Calculated properties

[rev-vdW-DF2] (10-10)-oriented AlPt5 surface (space group P-62m), 16.6 Å thick (remark: doubtful: it includes the strain energy of another functional's geometry): surface energy γ = 2.22 J/m²
[HSEsol] Co2PtNi2 (space group C2/m), (001) surface, 4.0 Å film (remark: doubtful: it includes the strain energy of another functional's geometry): surface energy γ = 2.30 J/m²
[hybrid DFT (HSE06)] TiNb4Mo5 (space group P4/mmm), (110) surface, 9.0 Å film (remark: doubtful: it includes the strain energy of another functional's geometry): surface energy γ = 2.68 J/m²
[DFT-PBEsol] (11-20)-oriented ordered Ti2CGe0.5Sn0.5 surface (space group P-6m2), 6.2 Å thick: surface energy γ = 2.46 J/m²
[DFT-PBEsol] (101)-oriented CaFe2Si2 surface (space group I4/mmm), 7.2 Å thick: surface energy γ = 1.95 J/m²
[DFT (LDA)] (100)-oriented Ni2Si2Zr surface (space group I4/mmm), 11.2 Å thick (remark: doubtful: it includes the strain energy of another functional's geometry): surface energy γ = 2.62 J/m²
[PET-MAD-S 1.6 (machine-learned potential)] (100)-oriented CuHfPdPt surface (space group I-4m2), 9.9 Å thick: surface energy γ = 2.17 J/m²
[DFT-PBEsol] Sr4Bi2O (space group I4mm), (100) surface, 12.4 Å film: surface energy γ = 0.74 J/m²
[DFT (r2SCAN)] (100)-oriented Ge2Pd2Pt surface (space group Cmc2_1), 3.8 Å thick: surface energy γ = 1.23 J/m²
[DFT (r2SCAN)] (110)-oriented AgLa2OP2 surface (space group C2/m), 8.0 Å thick: surface energy γ = 1.11 J/m²
[MACE-MPA-0+D3(BJ) (machine-learned potential)] (001)-oriented rutile HfO2 surface (space group P4_2/mnm), 4.8 Å thick: surface energy γ = 2.54 J/m²
[vdW-DF-cx] Ti4Fe (space group I4/m), (100) surface, 14.1 Å film (remark: doubtful: it includes the strain energy of another functional's geometry): surface energy γ = 2.52 J/m²
[DFT (r2SCAN)] (100)-oriented CoGeZr surface (space group P4/nmm), 9.5 Å thick: surface energy γ = 2.14 J/m²
[DFT (LDA)] (100)-oriented ordered Mg0.5Cd0.5S0.5Se0.5 surface (space group Pmn2_1), 8.3 Å thick (remark: doubtful: it includes the strain energy of another functional's geometry): surface energy γ = 0.50 J/m²
[HISS] (100)-oriented Cl2Rb surface (space group I4/mmm), 4.5 Å thick (remark: doubtful: it includes the strain energy of another functional's geometry): surface energy γ = 0.20 J/m²
[PET-OMAD-S (machine-learned potential)] (100)-oriented MoTa4 surface (space group I4/m), 18.2 Å thick: surface energy γ = 3.10 J/m²
[MACE-MPA-0 (machine-learned potential)] (110)-oriented AgO8Pd4 surface (space group C2/m), 5.2 Å thick: surface energy γ = 0.80 J/m²
[hybrid DFT (HSE06)] (110)-oriented Ga4Ir2Sc3 surface (space group C2/m), 7.8 Å thick (remark: doubtful: it includes the strain energy of another functional's geometry): surface energy γ = 1.74 J/m²
[DFT (r2SCAN)] (010)-oriented Au3La3Mg2Sn surface (space group Amm2), 13.1 Å thick: surface energy γ = 1.15 J/m²
[hybrid DFT (HSE06)] Sc3NiZn2 (space group P4/mmm), (110) surface, 6.8 Å film (remark: doubtful: it includes the strain energy of another functional's geometry): surface energy γ = 1.43 J/m²
[DFT-PBEsol] (110)-oriented Hf2Nb2Zn surface (space group I4/mmm), 4.7 Å thick: surface energy γ = 2.03 J/m²
[DFT-PBEsol] Ge2STe (space group P21/m), (010) surface, 8.0 Å film: surface energy γ = 0.24 J/m²
[r2SCAN+SOC] (101)-oriented As2CaY2 surface (space group P4/mbm), 10.5 Å thick (remark: doubtful: it includes the strain energy of another functional's geometry): surface energy γ = 1.28 J/m²
[DFT (r2SCAN)] (110)-oriented MnMoSc2 surface (space group P4mm), 4.3 Å thick: surface energy γ = 1.65 J/m²
[DFT-PBEsol] (001)-oriented HfO4V surface (space group P2_1/c), 14.6 Å thick: surface energy γ = 0.87 J/m²
[DFT-PBEsol] (100)-oriented CaCoNiSi2 surface (space group I-4m2), 5.8 Å thick: surface energy γ = 1.72 J/m²
[DFT-PBEsol] WNi3Zn2 (space group P4/mmm), (101) surface, 7.7 Å film: surface energy γ = 2.48 J/m²
[EAM (force field)] (0001)-oriented Mo4Ti surface (space group R-3m), 4.5 Å thick: surface energy γ = 2.79 J/m²
[DFT (r2SCAN)] (11-20)-oriented CuPt-ordered GaP0.5As0.5 surface (space group R3m), 7.8 Å thick: surface energy γ = 0.78 J/m²
[DFT (r2SCAN)] (110)-oriented CaPZn surface (space group C2/m), 11.2 Å thick: surface energy γ = 1.15 J/m²
[HSE12s] Zr3PtCu2Al3 (space group P-62m), (10-10) surface, 11.4 Å film (remark: doubtful: it includes the strain energy of another functional's geometry): surface energy γ = 2.16 J/m²
[hybrid DFT (HSE06)] VRuGa (space group I4mm), (110) surface, 10.6 Å film (remark: doubtful: it includes the strain energy of another functional's geometry): surface energy γ = 1.81 J/m²